Computed values

Zn$_2$GaPN$_4$ (space group #31) by DFT-r2SCAN -> θ$_D$ from elastic constants 658.5 K
FeW$_3$ (space group #225) by DFT-PBEsol -> θ$_D$ from elastic constants 356.6 K
Y6P2As3Sb (space group C2/m) by PET-OMat-S (machine-learned potential) -> θ$_D$ from elastic constants 337.5 K
Co$_4$Ni$_3$Pd (space group #187) by PET-OMat-S (machine-learned potential) -> θ$_D$ from elastic constants 436.6 K
La2ZrScBiSb (space group Imm2) by PET-OMat-S (machine-learned potential) -> θ$_D$ from elastic constants 209.7 K
Mg$_2$Pt$_3$Al (space group #65) by DFT-PBEsol -> θ$_D$ from elastic constants 340.5 K
Ca$_2$V$_2$O$_7$ (space group #12) by DFT-PBEsol -> θ$_D$ from elastic constants 431.4 K
AgBi$_2$F$_8$ (space group #12) by DFT-r2SCAN -> θ$_D$ from elastic constants 270.0 K
Ca$_2$ZnO$_3$ (space group #36) by DFT-PBEsol -> θ$_D$ from elastic constants 402.6 K
MoWTl$_2$O$_8$ (space group #71) by MACE-MPA-0 (machine-learned potential) -> θ$_D$ from elastic constants 332.9 K
Fr$_9$Bi$_2$Sb (space group #71) by PET-MAD-S 1.6 (machine-learned potential) (remark: doubtful: it relaxed to a cell whose proportions differ from the given one's by over 8%) -> θ$_D$ from elastic constants 78.23 K
Sc$_2$GeSe (space group #123) by DFT-PBEsol -> θ$_D$ from elastic constants 372.9 K
RbAlS$_2$ (space group #15) by DFT (LDA) -> θ$_D$ from elastic constants 220.2 K
Sc4TiIn5 (space group P4/mmm) by DFT-PBEsol -> θ$_D$ from elastic constants 325.5 K
Ta$_5$Mo (space group #12) by DFT-PBEsol -> θ$_D$ from elastic constants 268.9 K
Na$_2$MnBr$_2$Cl$_2$ (space group #25) by MACE-MPA-0 (machine-learned potential) -> θ$_D$ from elastic constants 201.2 K
La8Al2Sb2Se3S (space group C2/m) by MACE-MPA-0 (machine-learned potential) -> θ$_D$ from elastic constants 223.6 K
CdZn$_5$Se$_4$S$_2$ (space group #157) by DFT-PBEsol -> θ$_D$ from elastic constants 270.6 K
AgAlSiTeSe$_3$ (space group #1) by DFT-HSE06 -> θ$_D$ from elastic constants 221.5 K
Pt$_2$Co$_3$Cu$_3$ (space group #21) by MACE-MPA-0 (machine-learned potential) -> θ$_D$ from elastic constants 344.7 K
Li2BaSrBi2 (space group C2/m) by DFT-PBEsol -> θ$_D$ from elastic constants 209.7 K
ordered Mg$_{0.25}$Cd$_{0.75}$S (space group #215) by DFT-PBEsol -> θ$_D$ from elastic constants 237.0 K
Sc3As2Se (space group Immm) by DFT-PBEsol -> θ$_D$ from elastic constants 421.2 K
Sr$_4$Pb$_4$S$_4$Te$_3$Se (space group #160) by MACE-MPA-0 (machine-learned potential) -> θ$_D$ from elastic constants 202.5 K